Computed values

We ran rev-vdW-DF2 on tailed-C7 adsorbed on Mo(321) (tailed-C7: a ring of six bare carbon atoms with a seventh on it) and found that its shortest interfacial C–Mo bond, adsorbate C to surface Mo is 2.15 Å and its longest C-C bond length in the adsorbate is 1.50 Å.